Compound & Case & Method & Remark & Binding energy (Zr$_{Hf}^{×}$ + Vac$_{Hf}^{•}$ ⇌ (Zr$_{Hf}$-Vac$_{Hf}$)$^{•}$, energy cost of separating the pair) [eV] \\
\hline
monoclinic hafnium(IV) oxide & nearest-neighbor Zr$_{Hf}$–Vac$_{Hf}$ pair & r2SCAN meta-GGA & the host may rearrange around Zr_Hf–v_Hf(+1); a lower state of Zr_Hf–v_Hf(+1) may be missing; v_Hf(+1) can rearrange into a lower defect; the host may rearrange around v_Hf(+1); a lower state of v_Hf(+1) may be missing & 0.04 \\